{"compound": "HfNiSi3", "space_group": "P2/m", "method": "HSE", "volume [Å^3/atom]": 15}